Calculated properties

We ran PBEsol on GaBiTe (space group Pnma) and found that its mean electron effective mass is 0.15 m_e.